Computed values

1. ferroelectric orthorhombic hafnia, vacancy on the O sublattice paired with an Al substitutional on Hf, charge 0, spin 1/2, on the O site with 4 Hf at a mean 2.18 Å, about C1 symmetry, nucleus: Hf with 6 O at 2.03 to 2.25 Å, 3.42 Å from the atom with the most spin: PBEsol on HSE06 geometries (remark: hardly checked against measurements for such a metal; the electron may be partly the host's own; the orbital term is left out, and may be large; the isotropic part lacks core polarization) isotropic ¹⁷⁷Hf hyperfine coupling a 29.2 MHz, axial ¹⁷⁷Hf hyperfine coupling b (A∥ = a + 2b) 7.28 MHz